Computed values

formula; space group; method; mean distance between the Ca site and its first-shell neighbors [angstrom]
Ca2YNbO6; Cc; r²SCAN; 2.320